Simulation summary

At the r²SCAN level, HfZrO4 (space group P-4m2, No. 115) (under uniaxial strain of -1% in the [001] direction) shows a calculated direct gap E_g,dir of 4.737 eV.